SnAuIn3 (Cm), -3% uniaxial strain along [010]
functional: MACE-MPA-0 (machine-learned potential)
remark: doubtful: it relaxed to a cell whose proportions differ from the given one's by over 8%
ΔE vs. the undeformed cell: 0.692 meV per atom
uniaxial stress σ (positive in tension): -0.269 GPa

MnAu2 (I4/mmm), +3% biaxial strain in the (001) plane, other dimensions held
functional: MACE-MPA-0 (machine-learned potential)
ΔE vs. the undeformed cell: 20.20 meV per atom
average in-plane stress (tensile positive): 5.882 GPa